DFT results

* SrGeSO6 in P312: DD-r2SCANH computed bandgap 7.47 eV
* SbTlF6 in R-3, rhombohedral: DFT (PBEsol) atomic volume 23.7 Å^3/atom
* K2CdSiSe4 in I-42m: DFT (PBEsol) E_form -0.86 eV/atom
* B20 PtAl, ε_[111] = +1.2%, uniaxial: MACE-MPA-0 (machine-learned potential) atomic volume 14.7 Å^3/atom
* ordered Cd0.75Hg0.25Te in P-4m2, tetragonal: PET-OMAD-S (machine-learned potential) lowest zone-centre optic mode frequency (negative when imaginary) 20.26 cm-1
* Y2TeH4 in R-3m: AM05 (remark: doubtful) electron band mass 0.56 mₑ
* HfNbO4 in I-4m2: MACE-MPA-0 (machine-learned potential) E_form -3.11 eV/atom
* ZnMnP in P4/nmm, tetragonal: HSE06 hybrid DFT (remark: doubtful: it relaxed to a cell whose proportions differ from the given one's by over 8%) lowest zone-centre optic mode frequency (negative when imaginary) 61.41 cm-1